| crystal | case | theory | remark | result |
|---|---|---|---|---|
| amorphous phase of InGaZnO₄ (270 K/ps quench) | O atom (bonded to 2 In and 1 Zn; to 2 In, 1 Ga and 1 Zn without the defect; 2.74 Å from the defect) at an O vacancy (charge +2; the missing O was bonded to 1 In, 1 Ga and 1 Zn; nearest metals Ga at 1.7 Å, Zn at 2.4 Å, In at 2.9 Å, Zn at 3.1 Å and In at 3.6 Å) | LAK on r2SCAN geometries | such values missed their lab check; a learned potential made the glass; the structure isn't a minimum in HSE06 | C_Q(¹⁷O) 4.91 MHz |
| a-InGaZnO (In:Ga:Zn = 3:1:2) | O atom (bonded to 3 In and 1 Zn at 1.98 to 2.59 Å), non-defective cell, melt-quench realization 2 | HSE06 on r2SCAN geometries | such values missed their lab check; a learned potential made the glass | C_Q(¹⁷O) 1.75 MHz |
| a-InGaZnO (In:Ga:Zn = 1:1:2) | O atom (bonded to 2 Ga and 1 Zn; to 1 In, 2 Ga and 1 Zn without the defect; 3.96 Å from the defect) at interstitial H (charge -1; as a hydroxyl; nearest metals Zn at 2.3 Å, Zn at 2.4 Å, In at 2.5 Å, Zn at 2.8 Å and Zn at 3.1 Å) | HSE06 on r2SCAN geometries | such values missed their lab check; a learned potential made the glass; metals trap two of the electrons, and in HSE06 such forms are almost never as stable as charge +1 | C_Q(¹⁷O) 4.86 MHz |
| amorphous In-Zn-O with In:Zn = 5:1 | O atom (bonded to 3 In and 1 Zn; 3.33 Å from the defect) at interstitial H (charge +1; as a hydroxyl; nearest metals In at 2.6 Å, In at 2.7 Å, In at 2.7 Å, In at 2.8 Å and In at 3.0 Å) | HSE06 on r2SCAN geometries | such values missed their lab check; a learned potential made the glass | C_Q(¹⁷O) 3.86 MHz |
| amorphous In-Ga-Zn oxide (In:Ga:Zn = 2:1:1) | O atom (bonded to 2 Ga and 2 Zn; 2.86 Å from the defect) at an O vacancy holding one H (charge +1; as H on metal; the missing O was bonded to 1 Ga and 2 Zn; nearest metals Ga at 1.9 Å, Zn at 2.0 Å, Zn at 2.8 Å, Zn at 3.0 Å and Zn at 3.3 Å) | r2SCAN meta-GGA | such values missed their lab check; a learned potential made the glass; the sign means little, as η is near 1 | C_Q(¹⁷O) 2.27 MHz; EFG asymmetry parameter η 0.95 |
| a-InGaZnO (In:Ga:Zn = 1:2:1) | O atom (bonded to 2 Ga and 2 Zn; 3.35 Å from the defect) at an O vacancy holding one H (charge -1; as H on metal; the missing O was bonded to 3 Ga; nearest metals In at 1.6 Å, Zn at 1.7 Å, In at 2.6 Å, Ga at 2.7 Å and Zn at 3.9 Å) | HSE06 on r2SCAN geometries | such values missed their lab check; a learned potential made the glass; metals trap two of the electrons, and in HSE06 such forms are almost never as stable as charge +1; the sign means little, as η is near 1 | C_Q(¹⁷O) -4.22 MHz |
| amorphous In-Ga-O with In:Ga = 3:1 | O atom (bonded to 2 In and 1 Ga; 2.92 Å from the defect) at an O vacancy holding one H (charge +1; as H on metal; the missing O was bonded to 2 In and 2 Ga; nearest metals Ga at 2.0 Å, In at 2.1 Å, Ga at 2.3 Å, In at 2.7 Å and Ga at 3.3 Å) | r2SCAN meta-GGA | such values missed their lab check; a learned potential made the glass | C_Q(¹⁷O) 5.89 MHz; EFG asymmetry parameter η 0.32 |
| amorphous In-Ga-Zn oxide (In:Ga:Zn = 2:1:2) | O atom (neighbours Zn at 2.05 Å (which has 4 O), Zn at 2.06 Å (4 O), In at 2.13 Å (5 O), In at 2.38 Å (5 O); 2.29 Å from the defect) at an O vacancy holding one H (charge +1; as H on metal; the missing O was bonded to 3 In and 1 Ga; nearest metals Ga at 1.8 Å, In at 2.4 Å, In at 2.5 Å, In at 2.5 Å and Ga at 3.6 Å) | r2SCAN meta-GGA | such values missed their lab check; a learned potential made the glass | C_Q(¹⁷O) -2.86 MHz; EFG asymmetry parameter η 0.57 |
| amorphous In-Ga-Zn oxide (In:Ga:Zn = 10:1:1) | O atom (of a hydroxyl; neighbours In at 2.11 Å (which has 6 O), In at 2.13 Å (6 O); H at 0.973 Å; 0.97 Å from the defect) at interstitial H (charge +1; as a hydroxyl; nearest metals In at 2.6 Å, In at 2.6 Å, Ga at 2.7 Å, In at 3.1 Å and Zn at 3.2 Å) | LAK on r2SCAN geometries | such values missed their lab check; a learned potential made the glass | C_Q(¹⁷O) -6.99 MHz; EFG asymmetry parameter η 0.52 |
| amorphous Ga-Zn-O with Ga:Zn = 5:1 | O atom (bonded to 3 Ga; 3.90 Å from the defect) at an O vacancy holding two H (charge +2; as one H on metal and a hydroxyl; the missing O was bonded to 3 Ga; nearest metals Ga at 1.8 Å, Ga at 1.9 Å, Ga at 2.2 Å, Ga at 3.4 Å and Ga at 3.7 Å) | LAK on r2SCAN geometries | such values missed their lab check; a learned potential made the glass | C_Q(¹⁷O) 4.22 MHz |
| a-InGaZnO (In:Ga:Zn = 1:1:4) | O atom (bonded to 1 Ga and 3 Zn; 2.81 Å from the defect) at interstitial H (charge -1; as H on metal; nearest metals Zn at 1.7 Å, Zn at 1.8 Å, Zn at 2.2 Å, Zn at 2.7 Å and Zn at 2.9 Å) | r2SCAN meta-GGA | such values missed their lab check; a learned potential made the glass; usually not the lowest form at this charge | C_Q(¹⁷O) -1.36 MHz; EFG asymmetry parameter η 0.55 |
| glassy Ga₂O₃ | O atom (bonded to 3 Ga at 1.81 to 2.02 Å), non-defective cell, melt-quench realization 2 | r2SCAN meta-GGA | such values missed their lab check; a learned potential made the glass | C_Q(¹⁷O) 4.61 MHz; EFG asymmetry parameter η 0.66 |